1. cobalt monosilicide (P2₁3), 0.2 at.% excess Si: PBEsol + transition-state theory with r2SCAN vibrations (remark: the same calculation in r2SCAN missed its lab check on diffusion in compounds; a lower path may exist) Arrhenius activation energy at 300 °C of the net-transport (not tracer) diffusivity of whole formula units 4.29 eV, log10 of the net-transport (not tracer) diffusivity of whole formula units in cm²/s at 100 °C -55.2, log10 of the net-transport (not tracer) diffusivity of whole formula units in cm²/s at 300 °C -35.0, log10 of the net-transport (not tracer) diffusivity of whole formula units in cm²/s at 400 °C -29.4
2. osmium monosilicide (Pm3̄m), 0.2 at.% excess Si: RPBE + transition-state theory with r2SCAN vibrations (remark: the same calculation in r2SCAN missed its lab check on diffusion in compounds; a lower path may exist) Arrhenius activation energy at 300 °C of the net-transport (not tracer) diffusivity of whole formula units 3.19 eV, log10 of the net-transport (not tracer) diffusivity of whole formula units in cm²/s at 100 °C -50.9, log10 of the net-transport (not tracer) diffusivity of whole formula units in cm²/s at 300 °C -35.8, log10 of the net-transport (not tracer) diffusivity of whole formula units in cm²/s at 400 °C -31.6
3. Al₄Ca (I4/mmm), stoichiometric crystal: PBEsol + transition-state theory with r2SCAN vibrations (remark: the same calculation in r2SCAN missed its lab check on diffusion in compounds; a lower path may exist) Arrhenius activation energy at 300 °C of the net-transport (not tracer) diffusivity of whole formula units (along c) 4.32 eV, log10 of the net-transport (not tracer) diffusivity of whole formula units in cm²/s at 100 °C (along c) -53.8, log10 of the net-transport (not tracer) diffusivity of whole formula units in cm²/s at 300 °C (along c) -33.4, log10 of the net-transport (not tracer) diffusivity of whole formula units in cm²/s at 400 °C (along c) -27.8
4. Al₈Mo₃ (C2/m), stoichiometric crystal, cell with β = 101°: r2SCAN + transition-state theory with r2SCAN vibrations (remark: this method missed its lab check on diffusion in compounds; a lower path may exist) Arrhenius activation energy at 300 °C of the net-transport (not tracer) diffusivity of whole formula units (along b) 4.54 eV, log10 of the net-transport (not tracer) diffusivity of whole formula units in cm²/s at 100 °C (along b) -62.4, log10 of the net-transport (not tracer) diffusivity of whole formula units in cm²/s at 300 °C (along b) -41.0, log10 of the net-transport (not tracer) diffusivity of whole formula units in cm²/s at 400 °C (along b) -35.1, prefactor of the net-transport (not tracer) diffusivity of whole formula units (along b) 0.09 cm²/s, activation volume of the net-transport (not tracer) diffusivity of whole formula units (along b) 1.30 atomic volumes
5. hafnium monosilicide (Pnma), 0.2 at.% excess Si: r2SCAN + transition-state theory with r2SCAN vibrations (remark: this method missed its lab check on diffusion in compounds; a lower path may exist) Arrhenius activation energy at 300 °C of the net-transport (not tracer) diffusivity of whole formula units (along c) 4.73 eV, log10 of the net-transport (not tracer) diffusivity of whole formula units in cm²/s at 100 °C (along c) -65.1, log10 of the net-transport (not tracer) diffusivity of whole formula units in cm²/s at 300 °C (along c) -43.0, log10 of the net-transport (not tracer) diffusivity of whole formula units in cm²/s at 400 °C (along c) -36.8, prefactor of the net-transport (not tracer) diffusivity of whole formula units (along c) 0.04 cm²/s, activation volume of the net-transport (not tracer) diffusivity of whole formula units (along c) 0.76 atomic volumes
6. Mo3Al (Pm-3n), stoichiometric crystal: PBEsol + transition-state theory with r2SCAN vibrations (remark: the same calculation in r2SCAN missed its lab check on diffusion in compounds; a lower path may exist) Arrhenius activation energy at 300 °C of the net-transport (not tracer) diffusivity of whole formula units 7.21 eV, log10 of the net-transport (not tracer) diffusivity of whole formula units in cm²/s at 100 °C -94.0, log10 of the net-transport (not tracer) diffusivity of whole formula units in cm²/s at 300 °C -60.0, log10 of the net-transport (not tracer) diffusivity of whole formula units in cm²/s at 400 °C -50.6
7. tantalum disilicide (P6₂22), 0.2 at.% excess Ta: RPBE + transition-state theory with r2SCAN vibrations (remark: the same calculation in r2SCAN missed its lab check on diffusion in compounds; a lower path may exist) Arrhenius activation energy at 300 °C of the net-transport (not tracer) diffusivity of whole formula units (in the basal plane) 2.23 eV, log10 of the net-transport (not tracer) diffusivity of whole formula units in cm²/s at 100 °C (in the basal plane) -33.9, log10 of the net-transport (not tracer) diffusivity of whole formula units in cm²/s at 300 °C (in the basal plane) -23.4, log10 of the net-transport (not tracer) diffusivity of whole formula units in cm²/s at 400 °C (in the basal plane) -20.5
8. niobium trialuminide (I4/mmm), 0.2 at.% excess Nb, D022 structure: RPBE + transition-state theory with r2SCAN vibrations (remark: the same calculation in r2SCAN missed its lab check on diffusion in compounds; leaves out a mechanism that could be faster; a lower path may exist) Arrhenius activation energy at 300 °C of the net-transport (not tracer) diffusivity of whole formula units (along c) 2.53 eV, log10 of the net-transport (not tracer) diffusivity of whole formula units in cm²/s at 100 °C (along c) -37.3, log10 of the net-transport (not tracer) diffusivity of whole formula units in cm²/s at 300 °C (along c) -25.4, log10 of the net-transport (not tracer) diffusivity of whole formula units in cm²/s at 400 °C (along c) -22.1
9. Al₃Li (Pm3̄m), 0.2 at.% excess Li: r2SCAN + transition-state theory with r2SCAN vibrations (remark: this method missed its lab check on diffusion in compounds; a lower path may exist) Arrhenius activation energy at 300 °C of the net-transport (not tracer) diffusivity of whole formula units 1.76 eV, log10 of the net-transport (not tracer) diffusivity of whole formula units in cm²/s at 100 °C -24.3, log10 of the net-transport (not tracer) diffusivity of whole formula units in cm²/s at 300 °C -16.6, log10 of the net-transport (not tracer) diffusivity of whole formula units in cm²/s at 400 °C -14.3, prefactor of the net-transport (not tracer) diffusivity of whole formula units 0.07 cm²/s, activation volume of the net-transport (not tracer) diffusivity of whole formula units 0.97 atomic volumes
10. Al₂Ca (Fd3̄m), 0.2 at.% excess Al: PBEsol + transition-state theory with r2SCAN vibrations (remark: the same calculation in r2SCAN missed its lab check on diffusion in compounds; a lower path may exist) Arrhenius activation energy at 300 °C of the net-transport (not tracer) diffusivity of whole formula units 2.50 eV, log10 of the net-transport (not tracer) diffusivity of whole formula units in cm²/s at 100 °C -31.3, log10 of the net-transport (not tracer) diffusivity of whole formula units in cm²/s at 300 °C -21.6, log10 of the net-transport (not tracer) diffusivity of whole formula units in cm²/s at 400 °C -18.3
11. TiSi2 (Cmcm), stoichiometric crystal: RPBE + transition-state theory with r2SCAN vibrations (remark: the same calculation in r2SCAN missed its lab check on diffusion in compounds; leaves out a mechanism that could be faster; a lower path may exist) Arrhenius activation energy at 300 °C of the net-transport (not tracer) diffusivity of whole formula units (along b) 4.61 eV, log10 of the net-transport (not tracer) diffusivity of whole formula units in cm²/s at 100 °C (along b) -59.8, log10 of the net-transport (not tracer) diffusivity of whole formula units in cm²/s at 300 °C (along b) -38.0, log10 of the net-transport (not tracer) diffusivity of whole formula units in cm²/s at 400 °C (along b) -32.0
12. PdSi (Pnma), 0.2 at.% excess Si: RPBE + transition-state theory with r2SCAN vibrations (remark: the same calculation in r2SCAN missed its lab check on diffusion in compounds; a lower path may exist) Arrhenius activation energy at 300 °C of the net-transport (not tracer) diffusivity of whole formula units (along c) 2.11 eV, log10 of the net-transport (not tracer) diffusivity of whole formula units in cm²/s at 100 °C (along c) -30.7, log10 of the net-transport (not tracer) diffusivity of whole formula units in cm²/s at 300 °C (along c) -20.4, log10 of the net-transport (not tracer) diffusivity of whole formula units in cm²/s at 400 °C (along c) -17.6
13. Al₃Lu (Pm3̄m), 0.2 at.% excess Lu: PBEsol + transition-state theory with r2SCAN vibrations (remark: the same calculation in r2SCAN missed its lab check on diffusion in compounds; a lower path may exist) Arrhenius activation energy at 300 °C of the net-transport (not tracer) diffusivity of whole formula units 1.80 eV, log10 of the net-transport (not tracer) diffusivity of whole formula units in cm²/s at 100 °C -27.7, log10 of the net-transport (not tracer) diffusivity of whole formula units in cm²/s at 300 °C -19.2, log10 of the net-transport (not tracer) diffusivity of whole formula units in cm²/s at 400 °C -16.8
14. pentatungsten trisilicide (I4/mcm), 0.2 at.% excess W: r2SCAN + transition-state theory with r2SCAN vibrations (remark: this method missed its lab check on diffusion in compounds; leaves out a mechanism that could be faster; a lower path may exist) Arrhenius activation energy at 300 °C of the net-transport (not tracer) diffusivity of whole formula units (in the basal plane) 5.78 eV, log10 of the net-transport (not tracer) diffusivity of whole formula units in cm²/s at 100 °C (in the basal plane) -80.4, log10 of the net-transport (not tracer) diffusivity of whole formula units in cm²/s at 300 °C (in the basal plane) -53.1, log10 of the net-transport (not tracer) diffusivity of whole formula units in cm²/s at 400 °C (in the basal plane) -45.5, prefactor of the net-transport (not tracer) diffusivity of whole formula units (in the basal plane) 0.006 cm²/s, activation volume of the net-transport (not tracer) diffusivity of whole formula units (in the basal plane) 1.23 atomic volumes
15. Al₅W (P6₃22), stoichiometric crystal: PBEsol + transition-state theory with r2SCAN vibrations (remark: the same calculation in r2SCAN missed its lab check on diffusion in compounds; a lower path may exist) Arrhenius activation energy at 300 °C of the net-transport (not tracer) diffusivity of whole formula units (in the basal plane) 4.61 eV, log10 of the net-transport (not tracer) diffusivity of whole formula units in cm²/s at 100 °C (in the basal plane) -61.1, log10 of the net-transport (not tracer) diffusivity of whole formula units in cm²/s at 300 °C (in the basal plane) -39.3, log10 of the net-transport (not tracer) diffusivity of whole formula units in cm²/s at 400 °C (in the basal plane) -33.3
16. ruthenium monosilicide (Pm3̄m), 0.2 at.% excess Ru: RPBE + transition-state theory with r2SCAN vibrations (remark: the same calculation in r2SCAN missed its lab check on diffusion in compounds; a lower path may exist) Arrhenius activation energy at 300 °C of the net-transport (not tracer) diffusivity of whole formula units 3.72 eV, log10 of the net-transport (not tracer) diffusivity of whole formula units in cm²/s at 100 °C -48.9, log10 of the net-transport (not tracer) diffusivity of whole formula units in cm²/s at 300 °C -31.4, log10 of the net-transport (not tracer) diffusivity of whole formula units in cm²/s at 400 °C -26.6